Calculated properties

With r2SCAN, we obtain for the (101) surface of NbRh (space group Pmma) (ending in Rh over Nb) a work function Φ of 4.48 eV.
With HSE06, we obtain for P on B's site in Sr3(BO3)P (space group P63/mmc) (remark: further charges may be stable) a trap level E$_{t}$ − E$_{v}$ (+/0) of 0.12 eV and a trap depth E$_{c}$ − E$_{t}$ (+/0) of 2.79 eV.
With r2SCAN with HSE06 band edges, we obtain for Mg on La's site in Ba2LaNbO6 (space group C2/m) a trap level E$_{t}$ − E$_{v}$ (3+/2+) of 0.79 eV, a trap depth E$_{c}$ − E$_{t}$ (3+/2+) of 3.79 eV, a trap level E$_{t}$ − E$_{v}$ (2+/-) of 1.20 eV and a trap depth E$_{c}$ − E$_{t}$ (2+/-) of 3.39 eV.
With r2SCAN+rVV10 with HSE06 band edges, we obtain for the N$_{\mathrm{S}}$ defect in ordered SrSe$_{0.25}$S$_{0.75}$ (space group C2/m, #12) (site 4i at 0.25 0 0.75) (remark: further charges may be stable) a zero-phonon line for electron capture in charge state 0 of 1.65 eV, a relaxation energy E$_{rel}$ (electron capture, initial charge 0) of 0.66 eV, a mean energy of the phonons coupled to electron capture by a center of charge 0 of 20 meV, a lower limit on the Huang–Rhys factor for electron capture by a center of charge 0 of 32.7, a configuration-coordinate crossing-point barrier for electron capture by the 0 charge state of 0.37 eV and a photoluminescence peak energy for radiative recombination of a conduction-band electron with the defect in charge state 0 of 0.99 eV.
With r2SCAN with HSE06 band edges, we obtain for Sc vacancy in ScWN3 (space group R3c) (in equilibrium with the phases into which the crystal would decompose) (remark: further charges may be stable) a ΔE$_{f}$(q = +3) with the Fermi energy at the VBM of -1.00 eV, a ΔE$_{f}$(q = +2) with the Fermi energy at the VBM of 0.57 eV, a ΔE$_{f}$(q = +1) with the Fermi energy at the VBM of 2.35 eV and a ΔE$_{f}$(q = -3) with the Fermi energy at the VBM of 7.71 eV.
With HSE06, we obtain for the Dy$_{\mathrm{Mg}}$ defect in rock-salt MgS (space group Fm$\bar{3}$m, #225) (remark: further charges may be stable; 4f levels left out) a trap level E$_{t}$ − E$_{v}$ (+/0) of 3.78 eV and a trap depth E$_{c}$ − E$_{t}$ (+/0) of 0.02 eV.
Calculations on Br on Se's site in CsSnSe3 (space group P-1) (site 2i at 0.34 0.21 0.95) with r2SCAN+rVV10 with HSE06 band edges yield an unpaired electron number in the q = +1 state of 0.00, an unpaired electron number in the q = 0 state of 1 and an unpaired electron number in the q = -1 state of 0.00.
Calculations on zircon-type GdVO$_{4}$ with r2SCAN yield a NN V–O separation of 1.71 Å and a NN Gd–O separation of 2.34 Å.